{"formula": "La2CoNi3Ge4", "sg": "P-4m2", "xc": "r2SCAN meta-GGA", "nearest-neighbour Ni–Ge distance [Å]": 2.41, "nearest-neighbour Co–Ge distance [Å]": 2.42, "nearest-neighbour La–Ge distance [Å]": 3.20}
{"formula": "Ti10Sb7", "sg": "#162", "xc": "r2SCAN meta-GGA", "nearest-neighbour Ti–Sb distance [Å]": 2.67, "nearest-neighbour Ti–Ti distance [Å]": 2.77}
{"formula": "Li3TbDy2Se6", "sg": "C2/m", "xc": "r2SCAN meta-GGA", "nearest-neighbour Li–Se distance [Å]": 2.84, "nearest-neighbour Dy–Se distance [Å]": 2.85, "nearest-neighbour Tb–Se distance [Å]": 2.86}
{"formula": "HfTiZnGa", "sg": "#119", "xc": "r2SCAN meta-GGA", "nearest-neighbour Hf–Ga distance [Å]": 2.84, "nearest-neighbour Hf–Zn distance [Å]": 2.84, "nearest-neighbour Ti–Zn distance [Å]": 2.84}
{"formula": "C10H16ClNO", "sg": "P21", "xc": "r²SCAN+rVV10", "nearest-neighbour H–O distance [Å]": 0.98, "nearest-neighbour H–N distance [Å]": 1.04, "nearest-neighbour C–H distance [Å]": 1.08, "nearest-neighbour C–C distance [Å]": 1.39, "nearest-neighbour H–Cl distance [Å]": 2.13}
{"formula": "BaAu4Si2", "sg": "#65", "xc": "r2SCAN meta-GGA", "nearest-neighbour Au–Si distance [Å]": 2.53, "nearest-neighbour Ba–Au distance [Å]": 3.30}
{"formula": "Ca2Ir4Ga3Sn", "sg": "#115", "xc": "r2SCAN meta-GGA", "nearest-neighbour Ir–Ga distance [Å]": 2.48, "nearest-neighbour Ir–Sn distance [Å]": 2.58, "nearest-neighbour Ca–Ir distance [Å]": 3.17}
{"formula": "Li6Pb2O7", "sg": "#2", "xc": "r2SCAN meta-GGA", "nearest-neighbour Li–O distance [Å]": 1.88, "nearest-neighbour Pb–O distance [Å]": 2.08}
{"formula": "Rb2Ba2US6", "sg": "C2/m", "xc": "r²SCAN+rVV10", "nearest-neighbour U–S distance [Å]": 2.56, "nearest-neighbour Ba–S distance [Å]": 3.10, "nearest-neighbour Rb–S distance [Å]": 3.30}
{"formula": "K3SnGe2Br9", "sg": "#164", "xc": "r²SCAN+rVV10", "nearest-neighbour Ge–Br distance [Å]": 2.69, "nearest-neighbour Sn–Br distance [Å]": 2.87, "nearest-neighbour K–Br distance [Å]": 3.54}
{"formula": "TbNiIn", "sg": "#189", "xc": "r2SCAN meta-GGA", "nearest-neighbour Ni–In distance [Å]": 2.66, "nearest-neighbour Tb–Ni distance [Å]": 2.93}
{"formula": "FePd5P", "sg": "P4/mmm", "xc": "r2SCAN meta-GGA", "nearest-neighbour Pd–P distance [Å]": 2.41, "nearest-neighbour Fe–Pd distance [Å]": 2.75}